DFT results

- the reaction cyclo[CCH2CH2CHCHCH2CH2CH]* + O* → cyclo[CCH2CH2CHCHCH2CHCH]* + OH* on Rh(100): optB88-vdW//rev-vdW-DF2 (remark: the same calculation in rev-vdW-DF2 missed its lab check) activation energy relative to the separately adsorbed reactants 1.06 eV
- the reaction NH* + O* → OH* + N* on Al-terminated NiAl(100): optB88-vdW//rev-vdW-DF2 (remark: the same calculation in rev-vdW-DF2 missed its lab check) activation energy relative to the separately adsorbed reactants 1.29 eV